Ge (Fd-3m) with Ga on 0.463% of the Ge sites (2.0×10²⁰ cm⁻³), periodic array of neutral dopants, at the undoped r2SCAN lattice, no spin-orbit coupling, conduction band edge taken at L | LAK on r2SCAN geometries (remark: not checked against measurements) | doping-induced valence band edge shift (aligned at the host cores): 0.034 eV | Bloch character retained by the valence band edge: 99 % | Ga share of the VB edge: 0.9 % | E$_{C}$(doped) − E$_{C}$(undoped) with the host cores aligned: 0.019 eV | spectral weight retained by the conduction band edge: 99 % | atom-projected weight of Ga at the conduction band edge E$_{C}$: 0.3 %